Task: estimate the PBEsol result for a 2D sheet of GaAs (remark: doubtful).
Answer: N(E) within ~0.2 eV of E_F 0.113 states/eV per atom

Q: What does PBEsol give for ZrRuBi (P-62m) (at 8 GPa)?
A: The volume change is -4.457 %.

Task: estimate the LDA result for tetragonal CoNiSi4 (P4/mmm, No. 123) ((001)-plane biaxial strain: -4.5%).
Answer: N(E) within ~0.2 eV of E_F 0.168 states/eV per atom, strain energy per atom 38.82 meV atom⁻¹ and average of the two in-plane principal stresses (tension taken as positive) -11.61 GPa

Q: What does LDA give for orthorhombic Al5P2As2Sb (Imm2, No. 44)?
A: The formation energy per atom is -0.42 eV/atom.

Task: estimate the LDA result for rhombohedral Ti2Nb2MoC5 (R-3m, No. 166).
Answer: formation energy per atom -0.67 eV/atom

Task: estimate the WC result for ZrHf2TaSi8 (C222) (remark: doubtful: it includes the strain energy of another functional's geometry).
Answer: formation energy per atom -0.60 eV/atom

Q: What does PBEsol+D3(BJ) give for orthorhombic InGaAl2N4 (Ama2, No. 40)?
A: The computed bandgap is 1.96 eV.

Task: estimate the LDA result for hcp Ag (ε_biax = +1.5% in the (0001) plane, all other strains zero).
Answer: N(E) within ~0.2 eV of E_F 0.298 states/eV per atom and mean magnitude of the group velocity on the Fermi surface 13.11 10⁵ m/s

Task: estimate the PBE result for rhombohedral Ge2BiSb3Te8 (R3m, No. 160) ((0001)-plane biaxial strain: +1%).
Answer: cell volume per atom 31.4 Å³ per atom

Q: What does PBEsol give for rhombohedral InGa2AlSe6 (R3, No. 146) (-1% uniaxial deformation along [0001]) (remark: doubtful: the k-mesh, or the interpolation on it, may be too coarse)?
A: The N(E) within ~0.2 eV of E_F is 0.012 states/eV per atom.

Q: What does r2SCAN+rVV10 give for orthorhombic Al3PAsSb (Imm2, No. 44)?
A: The cell volume per atom is 23.9 Å³ per atom.

Q: What does HSE06@PBE give for a 2D sheet of MoTe2 (uniaxial strain of +4.5% in the sheet plane, transverse to the shortest primitive vector)?
A: The CBM depth below vacuum is 3.50 eV.